compound	space group	method	remark	result	measured
monoclinic ZnUO4	P21/c, No. 14	r2SCANh	-	calculated Eg (direct) 3.14 eV; ρ 7.77 g/cm3	-
pyrochlore Sm2Sn2O7	-	r2SCAN	-	modulus of elasticity in shear 99 GPa; modulus of elasticity 251 GPa	-
tetragonal Cs2AuH2	I4/mmm, No. 139	r2SCAN+rVV10	-	energy barrier for interlayer sliding 0.73 meV/Å^2; sliding energy barrier (higher value if there are two interlayer gaps) 0.73 meV/Å^2	-
tetragonal Hf7Nb2N9	I4mm, No. 107	r2SCAN	-	ρ 12.60 g/cm3; energy above the convex hull of competing phases 57 meV per atom; cohesive energy of the solid 7.36 eV/atom; density of states at the Fermi energy 0.34 per eV per atom	-
trigonal CuI	P-3m1, No. 164	r2SCAN	-	ε∞ (r2SCAN) 5.27	CuI (F-43m): electronic permittivity = 5.5 (optical dielectric constant)
tetragonal Mg3BeGa8Te16	P-4, No. 81	HSE06	-	calculated energy gap 2.05 eV	-
monoclinic NaLaMgTeO6	P21, No. 4	PBEsol	-	ΔHf -2.26 eV/atom	-
tetragonal Be2GeSiN4	I-4, No. 82	HSE06	-	bulk modulus K at the HSE06 level 228 GPa; shear modulus calculated with the HSE06 hybrid functional 171 GPa; modulus of elasticity (HSE06) 410 GPa	-
orthorhombic LiBe2BO4	Pmn21, No. 31	HSE06	-	ΔHf -2.67 eV/atom	-
cubic Mg2Cd2OF6	Fd-3m, No. 227	r2SCAN+rVV10	-	total magnetic moment per atom 0.00 μ_B/atom	-
monoclinic (VO)2(SeO3)3	P21/c, No. 14	r2SCAN	-	average volume per atom 13.8 Å3/atom	-
tetragonal YCoGe	P4/nmm, No. 129	r2SCAN	-	maximum local magnetic moment 1.40 Bohr magnetons; spontaneous magnetization 0.00 T; spin polarization ratio at the Fermi energy (absolute value) 0.00 %; ferromagnetic stabilization energy relative to the lowest competing magnetic order -39 meV per magnetic atom	-
monoclinic NiCu11Ge4(001) surface	P21/m, No. 11	the study of adsorption in HSE06+D4 (starting from r2SCAN's structures)	on one of two sides that nearly tie	E_ads(H) from HSE06+D4 -0.38 eV	-
monoclinic Rb3LuH6	P21/c, No. 14	HSE06	-	average volume per atom 21.8 Å3/atom	-
Cs16Ag7In8RhCl48	Fm-3m	HSEsol	-	average volume per atom 28.1 Å3/atom	-
monoclinic Mg2ZnP3H3	C2, No. 5	HSE06	-	average volume per atom 17.5 Å3/atom	-